First-principles data

r²SCAN predicts that KSr4Hf3Ti2ON9 (P4/nmm) has a magnetic moment per atom of 0.00 μ_B/atom. r²SCAN predicts that La2SiO5 (Cmc21) has a magnetic moment per atom of 0.00 μ_B/atom.